- W3Mo2 (Fmmm): DFT (PBEsol) formation energy from the elements 0.00 eV atom⁻¹
- In3GaP4 (P-43m): r2SCAN meta-GGA lattice parameter along the a axis 5.791 Å
- HfTa7C5 (R3m): DFT (PBE) density of states within about 0.4 eV of the Fermi energy 0.411 states/eV per atom
- Sb2STe2 (C2/m), Bi substitutional on Te (2-fold site), dopant: Bi, 12.5%: PBE+D3(BJ) density of states within about 0.4 eV of the Fermi energy 0.181 states/eV per atom